LaBaSi4 (space group P2/m) by DFT (PBEsol) => heat of formation -0.5 eV/atom
InScYN3 (space group Pm) by DFT (PBE) => heat of formation -1.1 eV/atom
In2SbCl (space group P-6m2) by DFT (LDA) => heat of formation -0.3 eV/atom
Y2ZnP2Br2 (space group R3m) by DFT (PBE) => heat of formation -1.2 eV/atom
Bi2LiNaSe4 (space group P4mm) by DFT (PBEsol) => heat of formation -0.6 eV/atom
ZnLiF3 (space group Pm-3m) by DFT (PBE) => heat of formation -2.0 eV/atom
magnesium metasilicate (space group R32) by WC => heat of formation -2.7 eV/atom; vs measured: MgSiO3 (Pbca): formation enthalpy = -1546 kJ/mol, or -3.2037 eV/atom (298 K)
HfZrSiN (space group R3m) by DFT (PBEsol) => heat of formation -1.2 eV/atom
Nb7HfN8 (space group Cmmm) by PET-OMAD-S (machine-learned potential) => heat of formation -1.3 eV/atom
Mn3SO6 (space group R3) by DFT (PBE) (remark: doubtful: it includes the strain energy of another functional's geometry) => heat of formation -1.2 eV/atom
PbGe (space group F-43m) by PET-MAD-S 1.6 (machine-learned potential) => heat of formation 0.2 eV/atom
In3SrNaP4 (space group P-43m) by MACE-MPA-0 (machine-learned potential) => heat of formation -0.3 eV/atom
PbSnSTe (space group R3m) by PET-OMat-S (machine-learned potential) (remark: doubtful: it includes the strain energy of another functional's geometry) => heat of formation -0.2 eV/atom
InSc4N5 (space group R-3m) by PET-OMat-S (machine-learned potential) => heat of formation -1.5 eV/atom
rutile niobium dioxide by WC (remark: doubtful: it includes the strain energy of another functional's geometry) => heat of formation -2.6 eV/atom; vs measured: formation enthalpy = -797 kJ/mol (rutile type)
SnGe5N8 (space group F-43m) by WC (remark: doubtful: it includes the strain energy of another functional's geometry) => heat of formation 0.0 eV/atom